* α-cristobalite SiO2(101) with 4.9 single silanols per nm², band of the Hf-O stretch of O bonded to Hf and Si (mixed with the O-Si stretch of SiH3 bonded to O; one mode per cell) at the reacting site after the step Hf-O-H* + SiH3(NiPr2) → Hf-O-SiH3* + HNiPr2 (earlier: HfCl4 binds at O-H and loses Cl as HCl, then H2O replaces the grafted group's Cl with OH, releasing HCl (three times)), 1.6 nm² cell: DFT-PBEsol (remark: the product may have lower forms) ⟨d⟩ of the stretching bonds 1.927 Å
* loss of one H atom from adsorbed CH3NH to the Mo(110) surface, leaving CH2NH* and H*: rev-vdW-DF2 (remark: this method missed its lab check) E_a from the adsorbed reactant 0.64 eV
* monoclinic HfO2 (P21/c), lithium at the hafnium position, net spin 1 μB at charge -2 and 0 μB at charge -3: DD-r2SCAN (remark: one charge is never the lowest (negative U)) configuration-coordinate difference ΔQ between the q = -2 and q = -3 equilibrium geometries 3.11 amu^½ Å, largest shift in atomic position between the relaxed -2 and -3 charge states 0.28 Å
* InGaZnO4 (amorphous, low density, 5.24 g/cm³), Ga atom (with a share of the trapped electrons; neighbours O at 1.81 and 1.94 Å; H at 1.82 Å; nearest metal In at 2.61 Å; 1.72 Å from the defect) at an O vacancy holding one H (charge -1; as H on metal; the missing O was bonded to 2 Ga and 1 Zn; nearest metals Ga at 1.7 Å, Ga at 1.8 Å, Zn at 3.1 Å, Zn at 3.3 Å and In at 3.4 Å): HSE06 ΔSCF on r2SCAN geometries (remark: not checked against measurements; a learned potential made the glass; metals trap two of the electrons, and in HSE06 such forms are almost never as stable as charge +1; without the cell's charged background, about 0.2 eV higher per unit of positive charge) E_B(Ga 2p) − ⟨E_B(Ga 2p, defect-free film)⟩ -0.01 eV
* zinc-blende InAs, germanium at the arsenic position: DD-RSH-CAM r_min(Ge–In), charge state q = 0 2.58 Å, distance of the Ge atom from the lattice site, charge 0 0.01 Å
* Si(111) surface with F termination, reaction H2(g) + F* → H* + HF(g) (exchange with a surface group; the two bonds swap partners) at a surface Si atom, 1.15 nm² cell: transition-state theory on r2SCAN+rVV10 (remark: not checked against measurements) base-10 logarithm of the per-site rate (s⁻¹, per free site) of barrier crossing from the gas at 1 Torr and 400 °C -11.8, base-10 logarithm of the per-site rate (s⁻¹, per free site) of barrier crossing from the gas at 1 Torr and 600 °C -8.1, base-10 logarithm of the per-site rate (s⁻¹, per free site) of barrier crossing from the gas at 1 Torr and 800 °C -5.8, base-10 logarithm of the per-site rate (s⁻¹, per free site) of barrier crossing from the gas at 1 Torr and 1000 °C -4.1
* loss of one H atom from adsorbed CH3C(CH)C(CH)CH3 to the Ru(10-11) surface, leaving CH3C(C)C(CH)CH3* and H*: rev-vdW-DF2 (remark: this method missed its lab check) E_a from the adsorbed reactant 0.30 eV
* wurtzite GaN (P63mc), arsenic at the nitrogen position neighboring boron at the gallium position, in its lowest form at each charge: DFT-r2SCAN (remark: not checked against measurements) V_rel (q = 0) 4.6 Å³, biaxial strain coefficient of the formation energy, (001) plane, tensile strain positive, charge state q = 0 -93 meV/%, dE_f/dε for uniaxial stress ∥ [100] (ε > 0 in tension, q = 0, min. over orientations) -50 meV/%, strain sensitivity of the defect formation energy under [100] uniaxial tensile stress, signed maximum over orientations (q = 0) 6 meV/%
* monoclinic ZrO2 (P21/c), oxygen monovacancy neighboring an oxygen monovacancy, charge +1, spin 1/2, on the O site with 4 Zr at a mean 2.21 Å and the O site with 3 Zr at a mean 2.09 Å, about C1 symmetry, nucleus: Zr with 7 O at 2.06 to 2.27 Å, 3.41 Å from the atom with the most spin: PBEsol on HSE06 geometries (remark: not checked against measurements) ⁹¹Zr quadrupole coupling constant C_Q -28.3 MHz
* IrH(CO)* dissociation into IrH* and CO* on Ir(111): RPBE//rev-vdW-DF2 E_a from the adsorbed reactant 0.51 eV
* hydroxylated α-Al2O3(0001) slab carrying 15.3 bridging OH groups per square nanometer of surface, Si atom (in ClHSi; bonded to H and Cl, and to 2 O of the surface) of the adsorbed product of the step O-H* + O-SiHCl2* → (O)2SiHCl* + HCl (earlier: SiHCl3 binds at O-H and loses Cl as HCl), coverage 0.73 per nm²: PBEsol ΔSCF on r2SCAN+rVV10 geometries (remark: not checked against measurements; the product may have lower forms) Si 2p3/2 XPS chemical shift with respect to Si bound to H and 3 Cl in gas-phase SiHCl3 -3.48 eV
* gas-phase reaction InMe2(NH2) → InMe2 + NH2: r2SCAN-D4//PBE0-D3(BJ) (remark: not checked against measurements) reaction enthalpy for bond cleavage at 298 K 299.6 kJ/mol